compound  space group  case  method  result
CuHfZr  P4/nmm  -  r2SCAN meta-GGA  density of states within about 0.2 eV of the Fermi level 0.520 states/eV per atom
C4H11NO2Te  Pmn21  at 3 GPa  r2SCAN+D3(BJ)  volume 8 Å³ per atom